When a (110) slab of zinc sulphide (ZnS) (thickness ≈ 10 Å) is calculated with DFT (PBE), the valence band maximum below the vacuum level is 6.00 eV.

When monoclinic HfAgRbTe$_3$ (010) [P2$_1$/m] (film thickness 12.5 Å) is calculated with LAK (remark: doubtful: it includes the strain energy of another functional's geometry), the surface energy per unit area is 0.24 J m⁻².

We ran r2SCAN+rVV10 on orthorhombic SnGeO$_4$ (010) [Cmmm] (film thickness 10.0 Å) and found that its conduction band minimum below the vacuum level is 6.33 eV.

When a Si$_{Sb}$ center in monoclinic Al$_2$GaInSbAs$_3$ [Pm] (1/4 substitution) is calculated with DFT (PBEsol), the energy of substitution is 0.46 eV.

We ran MACE-MPA-0 (machine-learned potential) on a neutral V$_{La}$ center in hexagonal ZnPd$_2$La [P6$_3$/mmc] (32-atom supercell, referenced to the pure elements) and found that its E$_{form}$ is 3.48 eV.

We ran DFT (PBEsol) on L12 PtNi$_3$ [Pm$\bar{3}$m] and found that its net spin moment is 0.60 μ_B/atom. In the lab, it shows a saturation moment per atom of 0.415 μB (Cu3Au type, 0 K, ordered state).

We ran DFT-LDA on a sheet of Sn2GeSe6 [R-3] (3 layers) and found that its conduction band minimum below the vacuum level is 5.74 eV.

We ran DFT (PBEsol) on orthorhombic NbTa$_2$P$_3$ (010) [Amm2] (film thickness 8.2 Å) (remark: doubtful: the cell's symmetry or starting geometry may have kept it from a lower structure) and found that its density of states within about 0.2 eV of the Fermi energy is 0.502 states/eV per atom.

We ran r2SCAN meta-GGA on the (001) surface of CsGaS2-mC16 [C2/c] (5.5 Å film) and found that its surface energy per unit area is 0.40 J m⁻².

We ran r2SCAN meta-GGA on monoclinic SnGe (010) [P2$_1$/m] (H-passivated thin film, t = 6.6 Å) and found that its conduction band minimum below the vacuum level is 3.72 eV.

When a 2D sheet of rhombohedral antimony tribromide (SbBr$_3$) [R$\bar{3}$] (2 layers thick) is calculated with r2SCAN+D3(BJ), the cleavage energy E$_{cl}$ is 0.16 J m⁻².

We ran GFN1-xTB (tight binding) on trigonal MoTiSSe$_3$ [P3m1] (remark: doubtful: it relaxed to a cell whose proportions differ from the given one's by over 8%) and found that its density of states within about 0.4 eV of the Fermi energy is 0.513 states/eV per atom.

When the (110) surface plane of cubic lanthanum hexaboride (LaB$_6$) [Pm$\bar{3}$m] (film thickness 11.7 Å) is calculated with AM05 (remark: doubtful: it includes the strain energy of another functional's geometry), the surface energy per unit area is 3.14 J m⁻².

We ran DFT-LDA on a neutral V$_{Se}$ center (next to 3 W) in hexagonal TaWSe$_4$ [P$\bar{6}$m2] (24-atom supercell, referenced to the pure elements) (remark: doubtful: it includes the strain energy of another functional's geometry) and found that its E$_{form}$ is 4.00 eV.

We ran PET-OMat-S (machine-learned potential) on monoclinic Ni$_2$Co$_3$ [C2/m] and found that its compression modulus is 174 GPa.

When tetragonal InAgYNa (110) [P4mm] (film thickness 5.1 Å) is calculated with DFT-LDA, the work function is 2.80 eV.